First-principles data

formula, symmetry, theory, bulk modulus B [GPa]
B5 Ir2 Pt1 Ru2, "Imm2, No. 44", r²SCAN, 280
6H-CaAlSi, -, r²SCAN, 60
Cd1 Na2 Te2, "Ibam, No. 72", r²SCAN, 20
Ga1 Rh4 Si3, "R3, No. 146", r²SCAN, 192
Ge1 Mn3 Ti2, "P6_3/mmc, No. 194", r²SCAN, 95
GdPtSn, P-62m, r²SCAN, 116
Pd13 Sn2, "P-1, No. 2", r2SCAN+rVV10, 187
Cd1 Ge1 Rh2, "P4/mmm, No. 123", r²SCAN, 169
DyMgIn, P-62m, r²SCAN, 59
Ga1 Nb1 Rh2, "I4/mmm, No. 139", r2SCAN+rVV10, 238
Cu1 S3 Tb4, "R-3m, No. 166", r²SCAN, 90
F6 Pb1 Zr1, "C2/m, No. 12", r²SCAN, 41
Ba4 O3, "Pm-3m, No. 221", r²SCAN, 54
O1 Sr3 Te2, "C2/c, No. 15", r²SCAN, 37
In1 Sb3 Se6, "P2_1/m, No. 11", r2SCAN+rVV10, 27
La1 O6 Sm3, "Cm, No. 8", r²SCAN, 138
Hg8Zn3RhSe12, P1, r2SCAN+rVV10, 58
LaAuTl2, I4/mmm, r2SCAN+rVV10, 62
Hf15 O32 Tc1, "P1, No. 1", r²SCAN, 218
Mo2 O4 Sr1, "I4_1/amd, No. 141", r2SCAN+U, 133
hexagonal Mn5Si3, P63/mcm, r²SCAN, 147
Ba1 Ge1 S3, "P2_1/c, No. 14", r2SCAN+rVV10, 31
Pd7 Sb16 Sm8 Tl1, "I-4m2, No. 119", r²SCAN, 74
Ag8 Cu8 Se32 Sn7 W1 Zn8, "I-4, No. 82", r2SCAN+rVV10, 63